Simulation summary

r2SCAN molecular dynamics run on fluorinated monoclinic HfO2(-111), with 18.3 F per nm², recoil ejection of O from the surface, kick along the outward normal to the O atom, which has 4 O-Hf bonds to the surface and lies 2.94 Å below the highest atom, 1.31 nm² cell at 0 K, one trajectory after a recoil of 18.95 eV finished: upward displacement of the O atom at 3.61 fs = 0.54 Å, upward displacement of the O atom at 7.53 fs = 1.07 Å, upward displacement of the O atom at 11.42 fs = 1.51 Å, upward displacement of the O atom at 17.45 fs = 2.02 Å, upward displacement of the O atom at 24.92 fs = 2.50 Å, upward displacement of the O atom at 35.44 fs = 3.02 Å